RaCu2GeS4 in P3121, no. 152
functional: r2SCAN
remark: no self-trapped carrier was found
self-trapping energy of the hole polaron: 0.00 eV

(001)-oriented CaMnC surface in P4/nmm, no. 129
functional: r2SCAN
H adsorption energy (r2SCAN): -0.68 eV
N adsorption energy (r2SCAN): -1.89 eV
hydrogen adsorption energy minus nitrogen adsorption energy with the r2SCAN meta-GGA functional: 1.21 eV